Calculated properties

| crystal | space group | case | theory | remark | result |
|---|---|---|---|---|---|
| monoclinic Ga2O3 | - | Ga-site Ta, charge +1, spin 1/2, on the Ga site with 6 O at a mean 2.00 Å, about Cs symmetry, nucleus: Ga with 6 O at 1.91 to 2.08 Å, 3.14 Å from the atom with the most spin, mean of 2 alike | r²SCAN on HSE06 geometries | sensitive to the k-mesh | quadrupole coupling eQVzz/h of ⁶⁹Ga 7.30 MHz; net spin on the atom (in its Voronoi cell) 0.023 electrons |
| hexagonal GaN | - | Ga-site Cd adjacent to Ga-site Mn, charge +1, spin 1, about Cs symmetry, nucleus: Ga with 4 N at 1.88 to 2.05 Å, 3.26 Å from the atom with the most spin, mean of 2 alike | r²SCAN on HSE06 geometries | - | quadrupole coupling eQVzz/h of ⁶⁹Ga 27.6 MHz; net spin on the atom (in its Voronoi cell) 0.008 electrons |
| monoclinic InGaZnO4 | P2/m | Ga-site Rh, Ga and Zn ordered in rows, charge 0, spin 1, about Cs symmetry, nucleus: Ga with 5 O at 1.90 to 2.08 Å, 3.07 Å from the atom with the most spin | DD-PBE0 on HSE06 geometries | - | quadrupole coupling eQVzz/h of ⁶⁹Ga 9.42 MHz; net spin on the atom (in its Voronoi cell) -0.002 electrons |
| 4H-SiC | P63mc | C-site B adjacent to Si-site Ga, 4H polytype, charge -1, spin 1/2, on the hexagonal site of Si and the quasi-cubic site of C, about Cs symmetry, nucleus: Ga with 3 C at 1.98 Å and 1 B at 2.12 Å, part of the defect, 2.12 Å from the atom with the most spin | DD-PBE0 on HSE06 geometries | - | quadrupole coupling eQVzz/h of ⁶⁹Ga 35.7 MHz; net spin on the atom (in its Voronoi cell) 0.144 electrons |
| alpha-quartz SiO2 | - | Si-site Ga adjacent to Si-site Zr, charge 0, spin 1/2, about C1 symmetry, nucleus: Ga with 4 O at 1.75 to 1.93 Å, part of the defect, 1.93 Å from the atom with the most spin | r²SCAN on HSE06 geometries | HSE06, which gave the structure, may spread the hole too far | quadrupole coupling eQVzz/h of ⁶⁹Ga 54.3 MHz; net spin on the atom (in its Voronoi cell) -0.010 electrons |
| wurtzite AlN | P63mc | Ga on Al's site next to Y on Al's site, charge +1, spin 1/2, about C1 symmetry, nucleus: Ga with 4 N at 1.90 to 1.97 Å, part of the defect, 1.97 Å from the atom with the most spin | hybrid DFT (HSE06) | - | quadrupole coupling eQVzz/h of ⁶⁹Ga 27.1 MHz; field-gradient asymmetry η 0.37; net spin on the atom (in its Voronoi cell) -0.008 electrons; net s spin on the atom (in its PAW sphere) -0.005 electrons; net p spin on the atom (in its PAW sphere) -0.009 electrons; net d spin on the atom (in its PAW sphere) 0.007 electrons |